DFT results

crystal, space group, system, method, remark, result
Cs2PbBrI3, Immm, "(010) surface, 9.3 Å film", DFT-HSE06, -, IP 5.86 eV
HfTiSSe3, Pm, "sheet, 3 layers", r²SCAN+D3(BJ), doubtful, IP 5.64 eV
indium(II) sulfide, "Pnnm, No. 58", "substitutional I on the S site, 1 in 16", r²SCAN+rVV10, -, ΔE_sub 1.25 eV
ordered WS0.5Se1.5, "Imm2, No. 44", "neutral W interstitial, 24-atom cell, from the pure elements", OFR2, doubtful: it includes the strain energy of another functional's geometry, energy of formation 4.49 eV
Cs1 Hg2 Se2 Te2 Tl1, "C2, No. 5", -, DFT-r2SCAN, -, E_f -0.48 eV/atom
Ag2 Cr2 S6 Sb1(010) surface, "C2/m, No. 12", 10.7 Å film, DFT-PBEsol, -, largest local spin magnetic moment μ_spin 2.518 Bohr magnetons
Cr2 Mo1 N4 V1, "P-6m2, No. 187", -, optB88-vdW, -, "near-Fermi-level density of states (DOS, window half-width ≈ 0.4 eV) 0.521 states/eV per atom"
Ga3 N2 P1, "I-4m2, No. 119", "neutral Ga vacancy (next to 4 N), 30-atom cell", DFT-r2SCAN, -, average nearest-neighbor outward relaxation at the defect site 0.226 Å; largest displacement of a host atom 0.232 Å
Ag2 Au1 Ba4(110) surface, "C2/m, No. 12", 13.8 Å film, DFT-HSE06, -, "near-Fermi-level density of states (DOS, window half-width ≈ 0.2 eV) 0.665 states/eV per atom"
MnCuGa, -, "(11-20) film, about 8 Å thick, with Ag for the outermost Cu", DFT-r2SCAN, -, work function φ 4.65 eV
As1 Ga3 P2, "P3m1, No. 156", "substitutional In on the Ga site (site 2 of 6), 1 in 24", PBEsol+D3(BJ), doubtful: it includes the strain energy of another functional's geometry, ΔE_sub 0.52 eV
bismuth orthoborate(100) surface, "P21/c, No. 14", 12.4 Å film, MS-PBEl, -, IP 5.71 eV
Ag1 Au1 Cu1 Pd1(110) surface, "P4mm, No. 99", 4.0 Å film, DFT-r2SCAN, doubtful, work function φ 4.92 eV
Cu3 Ni1, -, "(001)-cut slab, about 13 Å thick ({10-10} on the underlying hexagonal axes), with Ag for the outermost Cu", DFT-HSE06, -, calculated band-gap energy 0.00 eV
Ba2ZnAsSb, P21/m, -, HISS, -, calculated band-gap energy 1.12 eV
aluminum orthoarsenate(100) surface, "Cmmm, No. 65", 15.0 Å film, DFT-r2SCAN, -, specific surface energy 2.57 J/m²